Computed values

| Crystal | Case | Functional | Remark | Al Bader charge (ground state) [e] | Final-state partial charge on Al from Bader analysis, including the charge of the core hole [e] |
|---|---|---|---|---|---|
| AlN(0001) slab with three F adatoms per four first-layer Al atoms | surface Al atom (bonded to 3 N and F; 1.8 Å below the adsorbate-free surface's top heavy atom) beside intact adsorbed AlMe2Cl, coverage 1.00 per nm² | r2SCAN on r2SCAN+rVV10 geometries | the slab has an unscreened polarization field; at best metastable, as a reacted form is lower; a bond of the surface opens | 2.43 | 2.69 |